| Crystal | Symmetry | System | Theory | Remark | Result |
|---|---|---|---|---|---|
| Mo(Se₀.₁₁₆₅Te₀.₈₈₃₅)₂ | P6₃/mmc | random substitutional alloy | r2SCAN+rVV10 | - | mean nearest-neighbour Mo–Se distance 2.54 Å; mean nearest-neighbour Mo–Te distance 2.72 Å |
| (001) monoclinic KB₅O₇(OH)₂·H₂O surface | P2₁/c | terminated by H over O (out of B₂O), O₂H (out of O₃H), half a layer of O, O (out of O₃H), B, B (out of BO), 2 B and O | r2SCAN+rVV10 | - | occupied surface-state energy relative to the VBM 0.43 eV; unoccupied surface-state position below the conduction band edge 0.18 eV; mean tensile surface stress (τ_11 + τ_22)/2 0.1 N/m |
| cubic Cu₆S₈SnW | F4̄3m | antisite W on the Sn sublattice | r2SCAN with HSE06 band edges | further charges may be stable | (2+/+) thermodynamic transition level above the valence band edge 0.60 eV; (2+/+) thermodynamic transition level below the conduction band edge 1.00 eV; (+/0) thermodynamic transition level above the valence band edge 0.98 eV; (+/0) thermodynamic transition level below the conduction band edge 0.62 eV |
| LaLu₀.₂₅Rh₀.₇₅O₃ | Pnma | random substitutional alloy | r²SCAN | - | E_f -2.7 eV atom⁻¹ |
| orthorhombic Au₂O₇Se₂ | Pba2 | Li interstitial | DD-RSH-CAM | further charges may be stable | (+/0) thermodynamic transition level above the valence band edge 2.98 eV; (+/0) thermodynamic transition level below the conduction band edge 1.17 eV |
| Zr5Al4 | P63/mcm | (10-11) surface, ending in half a plane of ZrAl over Zr | r²SCAN | - | displacement of surface aluminum atoms away from the middle of the slab -0.20 Å; displacement of surface zirconium atoms away from the middle of the slab -0.36 Å |
| (101̄1) hexagonal OSc₂Zr surface | P6₃/mmc | terminated by half a layer of O over Zr | r²SCAN | - | mean tensile surface stress (τ_11 + τ_22)/2 0.8 N/m |
| Ta2MoO6 | C2/m | (100) surface, ending in Mo over O, from the bulk band edges | HSE06 | - | E_vac − E_CBM 3.5 eV |